First-principles data

Crystal  Symmetry  Case  Method  Result
Ge3SiO8  P3221  (20-21) surface  r2SCAN  surface energy σ 1.43 J m-2
Li5Ta3O10  P-1  -  HSE06, on the structure from r2SCAN, of the electrons alone, at long wavelengths  HSE06 birefringence 0.258; refractive index from the HSE06 hybrid functional 1.874
TiWRe2  No. 166  -  r2SCAN  E_f -0.37 eV/atom
LiTa2Co2CuAl2  No. 160  -  r2SCAN  magnetization M 0.00 μB/atom